* α-cristobalite SiO2(101) with 4.9 Q³ silanols/nm², C atom (in C2H6NSi; bonded to 2 H, N and Si) of the adsorbed product of the step O-SiH(NMe2)2* → O-SiH(NMeCH2)* + HNMe2 (earlier: SiH(NMe2)3 binds at O-H and loses NMe2 as HNMe2), coverage 0.61 per nm²: PBEsol ΔSCF on r2SCAN+rVV10 geometries (remark: not checked against measurements; the product may have lower forms) C 1s CLS (ref.: C bonded to 3 H and N in SiH(NMe2)3 gas) -0.32 eV